Calculated properties

hybrid DFT (HSE06) predicts that In on Ga's site next to a vacancy of N in wurtzite GaN (P63mc) (charge +2, spin 1/2, about Cs symmetry, nucleus: Ga with 4 N at 1.94 to 1.95 Å, 3.29 Å from the atom with the most spin, mean of 2 alike) (remark: the sign means little, as η is near 1) has a ⁶⁹Ga quadrupole coupling constant of 5.34 MHz and a η of 0.96. PBEsol on HSE06 geometries predicts that the Cl(O)-Be(Ga) associate in beta-gallium oxide (C2/m) (charge +1, spin 1/2, on the Ga site with 4 O at a mean 1.84 Å and the O site with 3 Ga at a mean 1.91 Å, about C1 symmetry, nucleus: Ga with 6 O at 1.91 to 2.10 Å, 2.1 Å from the atom with the most spin) (remark: the sign means little, as η is near 1) has a ⁶⁹Ga quadrupole coupling constant of 10.9 MHz.